| compound | symmetry | system | theory | remark | result |
|---|---|---|---|---|---|
| FeCo2S4 | I41/amd | - | PBEsol+DMFT | - | largest long-lived d-shell local moment in the paramagnetic state 1.060 μB; maximum equal-time d-shell moment 2.080 μB |
| Sr3Ag11 | C2/m | - | PBEsol | - | unit-cell edge length a 14.40 Å; cell length b 9.767 Å; c-axis lattice parameter 4.595 Å |
| rubidium iodide (RbI₃) | Pnma | (001) facet, 14.7 Å slab | PBEsol | - | electron affinity χ 4.1 eV |
| RaBiO₂I | Cmcm | (100) facet, 12.3 Å slab | PBEsol | - | specific surface energy 0.8 J/m² |
| potassium zinc oxide (K₂Zn₃O₄) | C2/c | fluorine replacing oxygen (F(O)) (site 1 of 2), 1/16 substitution | HSE06 | - | calculated largest energy gap near the Fermi level 2.747 eV; calculated occupied-unoccupied gap 0.000 eV |
| titanium aluminum vanadium carbide (TiAlV₂C₄) | C2/m | - | r2SCAN | - | shortest interatomic distance 2.059 Å |
| La3Fe5O12 | Ia-3d | Ca substituting for La, 1 in 12 | r2SCAN | - | unit-cell edge length a 12.76 Å; avg. dopant–NN distance (8 neighbors) 2.509 Å; volume change per atom -0.720 % |
| GaSb | P42/mnm | (001) surface, 6.5 Å film | vdW-DF-cx | doubtful: it includes the strain energy of another functional's geometry | specific surface energy 0.5 J/m² |
| lanthanum nickel germanide (LaNiGe₃) | I4mm | - | PBEsol+DMFT | - | largest long-lived d-shell local moment in the paramagnetic state 0.023 μB; maximum equal-time d-shell moment 0.978 μB; m*/m_band 1.052 |
| Y4AsP2Se | P2/m | - | PBEsol | - | DOS near E_F (about ±0.4 eV) 0.226 states/eV per atom |
| intermetallic HfCu₄Al | F4̄3m | neutral antisite hafnium on the copper sublattice (Hf(Cu)), pure-element reservoirs, 48-atom supercell | PET-OMAD-S (machine-learned potential) | - | formation energy E_f 1.4 eV |
| intermetallic Ba₂AgCu | R3m | (112̄0) facet, 6.9 Å slab | r2SCAN | - | DOS near E_F (about ±0.2 eV) 0.718 states/eV per atom |
| barium iridium oxide (Ba₂IrO₆) | Fm3̄m | (110) facet, 11.4 Å slab | PBEsol | - | calculated VBM–CBM gap 0.0 eV |
| intermetallic Nb₂Fe | I4/mmm | - | MEAM (force field) | - | lowest zone-center optical phonon frequency (negative if imaginary) 132.9 cm^-1 |
| cobalt silicide (Co₂Si) | Pnma | - | HSE06 | - | DOS near E_F (about ±0.4 eV) 0.198 states/eV per atom; spin polarisation of the electronic states near the Fermi level 0.76 %; highest spin magnetic moment among all atomic sites 1.829 μB |
| YAgS2 | C2 | (100) surface, 10.0 Å film | HISS | - | calculated E_g (direct) 3.228 eV |
| RuCrO4 | Cmmm | - | optB86b-vdW | - | DOS near E_F (about ±0.2 eV) 0.655 states/eV per atom; spin polarisation of the electronic states near the Fermi level -11.13 %; highest spin magnetic moment among all atomic sites 1.944 μB |
| Zr5FePt2 | Pbam | (010) surface, 10.3 Å film | HISS | - | DOS near E_F (about ±0.2 eV) 0.560 states/eV per atom |
| Ni3GeSi | P-6m2 | (11-20) surface, 11.4 Å film | r2SCAN | - | average nearest-neighbor distance ⟨d_NN⟩ 2.316 Å; slab thickness between the outermost nuclei 9.806 Å; shortest interatomic distance 2.165 Å |
| uranium copper arsenide (UCuAs₂) | P4/nmm | - | r2SCAN | - | DOS near E_F (about ±0.2 eV) 0.619 states/eV per atom; spin polarisation of the electronic states near the Fermi level 71.25 %; highest spin magnetic moment among all atomic sites 2.255 μB |
| intermetallic Sc₂RhGa₈ | Cmmm | neutral gallium-site vacancy (V(Ga)) (site 3 of 3), 33-atom host supercell | r²SCAN+D3(BJ) | - | DOS near E_F (about ±0.4 eV) 0.323 states/eV per atom |
| Ni2SiO4 | Fd-3m | Te substituting for Ni, 1 in 8 | PBEsol+DMFT | - | largest long-lived d-shell local moment in the paramagnetic state 1.905 μB; maximum equal-time d-shell moment 1.937 μB |
| lanthanum aluminum germanide (LaAlGe) | P6₃/mmc | strontium replacing lanthanum (Sr(La)) (site 1 of 2), 1/12 substitution | r2SCAN | - | substitution energy 0.7 eV |
| Mg₃Ga₂GeO₈ | Cm | neutral antisite magnesium on the gallium sublattice (Mg(Ga)) (site 2 of 2), 28-atom host supercell | r2SCAN | - | M_tot per cell 1 μB; highest spin magnetic moment among all atomic sites 0.483 μB |